Calculated properties

Formula  Symmetry  Functional  Lowest optical phonon at the zone centre (negative if imaginary) [cm⁻¹]
AgScS2  P-3m1  GGA-PBEsol  52.18